{"compound": "cubic TiCrFeAl", "space_group": "F-43m", "method": "r2SCAN", "Al 3p electron count per atom (filled states)": 2.6, "centroid of the occupied Al 3p PDOS (E_VBM = 0) [eV]": -2.89}
{"compound": "triclinic C15H18N2O2S", "space_group": "P-1", "method": "r2SCAN+rVV10", "N 2p electron count per atom (filled states)": 3.7, "centroid of the occupied N 2p PDOS (E_VBM = 0) [eV]": -6.10, "S 3p electron count per atom (filled states)": 4.4, "centroid of the occupied S 3p PDOS (E_VBM = 0) [eV]": -1.23}
{"compound": "Pt14CuGa", "space_group": "Amm2", "method": "r2SCAN", "Ga 4p electron count per atom (filled states)": 2.3, "Ga 4p-band center vs. EF (occupied states) [eV]": -4.90}
{"compound": "orthorhombic La2AuGe3", "space_group": "Imm2", "method": "r2SCAN", "Ge 4s electron count per atom (filled states)": 1.3, "Ge 4s-band center vs. EF (occupied states) [eV]": -8.89, "Ge 4p electron count per atom (filled states)": 2.9, "Ge 4p-band center vs. EF (occupied states) [eV]": -3.06}
{"compound": "monoclinic C4H14N12O2", "space_group": "P21/c", "method": "r2SCAN+rVV10", "C 2p electron count per atom (filled states)": 2.0, "centroid of the occupied C 2p PDOS (E_VBM = 0) [eV]": -6.42, "H 1s electron count per atom (filled states)": 0.4, "centroid of the occupied H 1s PDOS (E_VBM = 0) [eV]": -7.66, "O 2p electron count per atom (filled states)": 5.0, "centroid of the occupied O 2p PDOS (E_VBM = 0) [eV]": -4.39}
{"compound": "trigonal Ba2SrGa2", "space_group": "P-3m1", "method": "r2SCAN", "Ba 5p electron count per atom (filled states)": 6.0, "Ba 5p-band center vs. EF (occupied states) [eV]": -14.35, "Ga 4s electron count per atom (filled states)": 1.7, "Ga 4s-band center vs. EF (occupied states) [eV]": -5.70, "Ga 4p electron count per atom (filled states)": 2.9, "Ga 4p-band center vs. EF (occupied states) [eV]": -1.14}
{"compound": "hexagonal NdAuGe", "space_group": "P63mc", "method": "r2SCAN", "Ge 4p electron count per atom (filled states)": 3.2, "Ge 4p-band center vs. EF (occupied states) [eV]": -2.88}
{"compound": "monoclinic Sc6AuAs2Se3", "space_group": "C2/m", "method": "r2SCAN", "Sc 3d electron count per atom (filled states)": 1.9, "Sc 3d-band center vs. EF (occupied states) [eV]": -2.86, "Au 5d electron count per atom (filled states)": 9.5, "Au 5d-band center vs. EF (occupied states) [eV]": -5.36, "As 4s electron count per atom (filled states)": 1.6, "As 4s-band center vs. EF (occupied states) [eV]": -11.50}
{"compound": "rhombohedral Ag3Al", "space_group": "R3", "method": "r2SCAN", "Ag 4d electron count per atom (filled states)": 9.8, "Ag 4d-band center vs. EF (occupied states) [eV]": -5.32, "Al 3p electron count per atom (filled states)": 2.8, "Al 3p-band center vs. EF (occupied states) [eV]": -3.67}
{"compound": "Fr3La(PO4)2", "space_group": "P-3m1", "method": "r2SCAN", "O 2p electron count per atom (filled states)": 5.0, "centroid of the occupied O 2p PDOS (E_VBM = 0) [eV]": -2.13}
{"compound": "CuScCl4", "space_group": "C2/c", "method": "r2SCAN+rVV10", "Cu 3d electron count per atom (filled states)": 9.8, "centroid of the occupied Cu 3d PDOS (E_VBM = 0) [eV]": -0.57, "Sc 3d electron count per atom (filled states)": 1.5, "Cl 3p electron count per atom (filled states)": 5.5, "centroid of the occupied Cl 3p PDOS (E_VBM = 0) [eV]": -3.80}
{"compound": "monoclinic La3Ga2", "space_group": "C2/c", "method": "r2SCAN", "Ga 4p electron count per atom (filled states)": 2.1, "Ga 4p-band center vs. EF (occupied states) [eV]": -1.44}
{"compound": "monoclinic Ba8Zn2In3", "space_group": "P2/m", "method": "r2SCAN", "In 5p electron count per atom (filled states)": 3.1, "In 5p-band center vs. EF (occupied states) [eV]": -0.96}
{"compound": "hexagonal Hf3Zr3GeSb2", "space_group": "P-62m", "method": "r2SCAN", "Hf 5d electron count per atom (filled states)": 3.2, "Hf 5d-band center vs. EF (occupied states) [eV]": -2.11, "Zr 4d electron count per atom (filled states)": 3.2, "Zr 4d-band center vs. EF (occupied states) [eV]": -2.19, "Ge 4s electron count per atom (filled states)": 1.3, "Ge 4s-band center vs. EF (occupied states) [eV]": -9.54}
{"compound": "monoclinic Cr4Zr3NbF24", "space_group": "Pm", "method": "r2SCAN+U", "F 2p electron count per atom (filled states)": 5.6, "centroid of the occupied F 2p PDOS (E_VBM = 0) [eV]": -6.67}
{"compound": "rhombohedral Sr3RuO6", "space_group": "R-3", "method": "r2SCAN", "Ru 4d electron count per atom (filled states)": 5.4, "Ru 4d-band center vs. EF (occupied states) [eV]": -4.73, "O 2p electron count per atom (filled states)": 5.0, "O 2p-band center vs. EF (occupied states) [eV]": -2.35}
{"compound": "Sc5Ir2In4", "space_group": "Pbam", "method": "r2SCAN", "In 5p electron count per atom (filled states)": 2.5, "In 5p-band center vs. EF (occupied states) [eV]": -2.62}
{"compound": "monoclinic Tl4AlF7", "space_group": "C2/m", "method": "r2SCAN+rVV10", "F 2p electron count per atom (filled states)": 5.6, "centroid of the occupied F 2p PDOS (E_VBM = 0) [eV]": -3.36}
{"compound": "cubic YRu2", "space_group": "Fd-3m", "method": "r2SCAN", "Y 4d electron count per atom (filled states)": 2.0, "Y 4d-band center vs. EF (occupied states) [eV]": -2.20, "Ru 4d electron count per atom (filled states)": 7.3, "Ru 4d-band center vs. EF (occupied states) [eV]": -2.41}
{"compound": "orthorhombic Ba2LaGeSe5", "space_group": "Cmc21", "method": "r2SCAN+rVV10", "Ba 5p electron count per atom (filled states)": 6.0, "Ba 5p-band center vs. EF (occupied states) [eV]": -13.47, "La 5d electron count per atom (filled states)": 1.8, "La 4f electron count per atom (filled states)": 0.2, "La 4f-band center vs. EF (occupied states) [eV]": -2.12, "Ge 4s electron count per atom (filled states)": 1.5}
{"compound": "hexagonal Zr5AgGe3", "space_group": "P63/mcm", "method": "r2SCAN", "Ge 4p electron count per atom (filled states)": 3.1, "Ge 4p-band center vs. EF (occupied states) [eV]": -2.76}
{"compound": "HfOSe", "space_group": "P213", "method": "r2SCAN", "Hf 5d electron count per atom (filled states)": 2.0, "centroid of the occupied Hf 5d PDOS (E_VBM = 0) [eV]": -3.73, "O 2p electron count per atom (filled states)": 4.9, "centroid of the occupied O 2p PDOS (E_VBM = 0) [eV]": -4.30, "Se 4p electron count per atom (filled states)": 4.6, "centroid of the occupied Se 4p PDOS (E_VBM = 0) [eV]": -2.00}
{"compound": "tetragonal BaZn2Ga2", "space_group": "I4/mmm", "method": "r2SCAN", "Ga 4p electron count per atom (filled states)": 2.8, "Ga 4p-band center vs. EF (occupied states) [eV]": -2.49}
{"compound": "BaSn4Sb2", "space_group": "R-3m", "method": "r2SCAN+rVV10", "Ba 5p electron count per atom (filled states)": 6.0, "Ba 5p-band center vs. EF (occupied states) [eV]": -14.27, "Sn 5s electron count per atom (filled states)": 1.7, "Sn 5s-band center vs. EF (occupied states) [eV]": -6.72, "Sn 5p electron count per atom (filled states)": 2.3, "Sn 5p-band center vs. EF (occupied states) [eV]": -3.49}